DFT results

* gas-phase reaction SnCl3(OMe) → SnCl3 + OMe: PBE0-D3(BJ) R(Sn-O_LG) in the reactant, LG = leaving group 1.932 Å, total WMBO to the leaving ligand 0.74, relaxed force constant (1/compliance constant) of the scissile bond 353 N/m, Bader fragment charge of the leaving ligand before dissociation -0.57 e, De (frozen fragment geometries) 300 kJ/mol
* gas-phase reaction SnMe(OH)3 → SnMe(OH)2 + OH: PBE0-D3(BJ) R(Sn-O_LG) in the reactant, LG = leaving group 1.962 Å, total WMBO to the leaving ligand 0.73, relaxed force constant (1/compliance constant) of the scissile bond 320 N/m, Bader fragment charge of the leaving ligand before dissociation -0.65 e, De (frozen fragment geometries) 394 kJ/mol
* gas-phase reaction SnMe3(OMe) → SnMe3 + OMe: PBE0-D3(BJ) R(Sn-O_LG) in the reactant, LG = leaving group 1.986 Å, total WMBO to the leaving ligand 0.69, relaxed force constant (1/compliance constant) of the scissile bond 294 N/m, Bader fragment charge of the leaving ligand before dissociation -0.68 e, De (frozen fragment geometries) 348 kJ/mol
* the gas-phase reaction Sn(dmamp)2 → Sn(dmamp) + dmamp, dmamp: 1-dimethylamino-2-methyl-2-propoxo: PBE0-D3(BJ) R(Sn-O_LG) in the reactant, LG = leaving group 2.060 Å, R(Sn-N_LG) in the reactant, LG = leaving group 2.575 Å, total WMBO to the leaving ligand 0.89, Bader fragment charge of the leaving ligand before dissociation -0.65 e, De (frozen fragment geometries) 409 kJ/mol